First-principles data

When cubic Pd2AuHg in Fm-3m, cubic is calculated with DFT-r2SCAN, the enthalpy of formation is -0.20 eV/atom. When CuMn3Br8 in C2/m is calculated with r2SCAN+U+rVV10, the enthalpy of formation is -1.03 eV/atom. We ran r2SCAN+rVV10 on orthorhombic Ba3Ag2Au3 in Cmcm, orthorhombic and found that its enthalpy of formation is -0.58 eV/atom. When Ti2AlB2 in P-6m2 is calculated with DFT-r2SCAN, the enthalpy of formation is -0.83 eV/atom. When trigonal TiVInC in P-3m1, trigonal is calculated with DFT-r2SCAN, the enthalpy of formation is -0.61 eV/atom. We ran DFT-r2SCAN on orthorhombic Sc5Ge4 in Pnma, orthorhombic and found that its enthalpy of formation is -0.93 eV/atom. As measured, Ag2Se (P212121) has a formation enthalpy of -38 kJ/mol (298 K). We ran r2SCAN+rVV10 on Ag2Se in Pnma and found that its enthalpy of formation is -0.11 eV/atom. We ran DFT-r2SCAN on Sc3GaN in Pm-3m and found that its enthalpy of formation is -1.29 eV/atom. We ran DFT-PBEsol on orthorhombic Rb3Au4 in Cmcm, orthorhombic and found that its enthalpy of formation is -0.20 eV/atom. When hexagonal TaNi6In in P63/mmc, hexagonal is calculated with DFT-r2SCAN, the enthalpy of formation is -0.18 eV/atom. We ran DFT-r2SCAN on monoclinic La5Pd5Cu2 in C2/m, monoclinic and found that its enthalpy of formation is -0.67 eV/atom. We ran r2SCAN+rVV10 on triclinic ZnHPO4·H2O in P-1, triclinic and found that its enthalpy of formation is -1.72 eV/atom.